Calculated properties

We ran PBEsol on the C54 TiSi2(001) / CsCl-type RhAl(110) junction (listed from the bottom up, matched at 5:8 surface cells, strained by up to 1%, each crystal's close-packed rows turned from the last one's by 23°, with a the shortest axis and c the longest) (remark: the same calculation in r2SCAN missed its lab check; an idealized interface) and found that its work of adhesion (between the lower TiSi2 and the upper RhAl) is 3.00 J/m². When the coincidence interface of NiAl(110) with O-terminated α-quartz SiO2(0001) (15:8 surface unit cells, twist angle 30°, in-plane strain in SiO₂ of 2.9% and 0.8%) is calculated with PBEsol (remark: the same calculation in r2SCAN missed its lab check; an idealized interface; a lower structure may exist; the partner has distorted; the bare oxygen-rich face may have a lower form), the work of adhesion is 4.76 J/m². We ran RPBE on the coincidence interface of W(001) with TiN(001) (8:9 surface unit cells, twist angle 45°, in-plane strain in TiN of -0.2% and -0.2%) (remark: the same calculation in r2SCAN missed its lab check; an idealized interface; a lower structure may exist) and found that its work of adhesion is 1.86 J/m² and its work of separation (each face keeping its interfacial atoms) is 1.91 J/m². When the coincidence interface of Ir(111) with β-Si3N4(0001) (25:3 surface unit cells, twist angle 30°, in-plane strain in Si₃N₄ of 3.2% and 3.2%) is calculated with PBEsol (remark: the same calculation in r2SCAN missed its lab check; an idealized interface), the work of adhesion is 2.52 J/m². We ran PBEsol on the Ag(111)/Ir(111) interface between fcc Ag and fcc Ir (bottom layer named first, 12:13 surface-cell coincidence, residual strain ≤ 1.3%, close-packed rows at 16° to those of the preceding crystal) (remark: the same calculation in r2SCAN missed its lab check; an idealized interface) and found that its work of adhesion (between the lower Ag and the upper Ir) is 2.65 J/m². When the CsCl-type NiAl(110) / L12 Al3Sc(111) junction (bottom layer named first, 10:4 surface-cell coincidence, residual strain ≤ 0.6%, close-packed rows at 6° to those of the preceding crystal) is calculated with PBEsol (remark: the same calculation in r2SCAN missed its lab check; an idealized interface), the work of adhesion (between the lower NiAl and the upper Al3Sc) is 2.53 J/m². We ran PBEsol on the coincidence interface of Si-terminated CoSi2(111) with N-terminated WC-type TaN(0001) (7:12 surface unit cells, twist angle 10.9°, in-plane strain in TaN of -2.2% and -2.2%) (remark: the same calculation in r2SCAN missed its lab check; an idealized interface; a lower structure may exist; the clean interface may be only metastable; the parted face is only metastable) and found that its work of adhesion is 3.25 J/m² and its work of separation (each face keeping its interfacial atoms) is 3.25 J/m². We ran PBEsol on bcc-Mo(110)/rs-TaN(111)/bcc-Mo(110) with an Ta-terminated, 15-atomic-layer TaN film (bottom-to-top order, 6:5:6 commensurate interface supercell (surface cells per layer), max. strain 0.9%, layer-to-layer twist of close-packed rows 19°, then 19°) (remark: the same calculation in r2SCAN missed its lab check; an idealized interface; a layer is distorted or partly rebuilt) and found that its work of adhesion (between the TaN and the upper Mo) is 5.43 J/m².